DFT results

DFT (PBEsol) run on Cs₂NaBr₃ [P-3m1], on the lattice of Cs2NaCl3 finished: mean distance to the nearest neighbour = 3.176 Å, mean distance from the Br site to its first shell of neighbours = 3.176 Å
PBE+U run on TlMnSnF₇ [Cmcm] finished: formation energy = -2.74 eV/atom
DFT (PBEsol) run on B2 RuTi [Pm-3m] (remark: without LO-TO splitting) finished: highest zone-center phonon = 232 cm-1
DFT (PBE) run on VB₃Si [P2₁/c] finished: magnetic moment = 0.00 μB/atom